DFT results

Compound & Space group & Method & Average distance d_avg from Hf to the 12 nearest atoms [Å] & Average distance d_avg from Sc to the 12 nearest atoms [Å] \\
\hline
HfSc2Cu3Al6 & C2/m & r²SCAN & 2.827 & 2.830 \\